Computed values

| crystal | symmetry | case | theory | computed energy band gap [eV] | measured |
|---|---|---|---|---|---|
| CdAs(010) | Pbca | 11.7 Å thick | HSE06@PBE | 0.97 | - |
| ordered Sc0.8Ga0.2N(110) | C2/m | 5.9 Å thick | DFT-PBE | 1.06 | - |
| ordered Sc0.8In0.2N(010) | Immm | 9.1 Å thick | DFT-PBEsol | 0.71 | - |
| ordered MgS0.5Se0.5 | R3m | - | DFT-HSE06 | 3.58 | - |
| ordered Al0.5Ga0.5As | Cm | - | HSE06@PBE | 1.72 | - |
| low cristobalite (silicon(IV) oxide) | - | (100) facet, 7.6 Å thick | HSE06@PBE | 7.57 | bulk SiO2 (amorphous, fused silica): band gap 9.0 eV (298 K) |
| Na3CuI4 | P-43m | - | B3LYP | 3.94 | - |
| ordered In0.5Al0.5P | P-4m2 | - | DFT (LDA) | 1.28 | In0.5Al0.5P (alloy, F-43m): smallest direct gap 2.61 eV (film, 6e+17 carriers per cm³, p-type cladding layer in laser structure, photoreflectance) |